First-principles data

## Eu<sub>2</sub>AgMg intermetallic (Amm2)
r²SCAN results
remark: doubtful: it relaxed to a cell whose proportions differ from the given one's by over 8%
DOS within ~0.2 eV of E<sub>F</sub>: 1.000 states/eV per atom
mean Fermi speed: 2.690 10⁵ m/s
spin polarisation in the vicinity of the Fermi level: 49.50 %
Hill-averaged shear modulus G<sub>H</sub>: 7.59 GPa
E<sub>Hill</sub>: 20.59 GPa
largest local magnetic moment (spin contribution): 7.150 μ_B

## TaNb<sub>2</sub>Cr<sub>2</sub>Mo intermetallic (Cmmm), -2.4% (010) biaxial strain
TM results
DOS within ~0.2 eV of E<sub>F</sub>: 0.768 states/eV per atom
energy difference ΔE with respect to the unstrained lattice: 21.88 meV atom⁻¹
average in-plane normal stress (+ tensile, − compressive): -9.846 GPa

## 1T-titanium(IV) selenide, +3% shear deformation between [1-100] and [0001]
HSE06+D3(BJ) results
DOS within ~0.2 eV of E<sub>F</sub>: 0.102 states/eV per atom

## Ti<sub>2</sub>VMo<sub>2</sub> intermetallic (R-3m)
MS0 results
DOS within ~0.2 eV of E<sub>F</sub>: 1.248 states/eV per atom